{"formula": "grain-boundary diffusion of H in the bcc Mo Σ13 (510)[001] symmetric tilt boundary", "xc": "RPBE", "remark": "the same calculation in r2SCAN missed its lab check", "E_segr vs the solute in its ground-state site in bulk Mo (<0 = bound) [eV]": -0.94}